When Zr3As4 (space group I-43d) is calculated with SevenNet-l3i5 (machine-learned potential), the lowest optical-branch frequency at the BZ center (negative for an imaginary mode) is 56.37 cm^-1. When NaLi2WF6 (space group R-3) is calculated with MS1 (remark: doubtful: it includes the strain energy of another functional's geometry), the heat of formation is -2.28 eV atom⁻¹.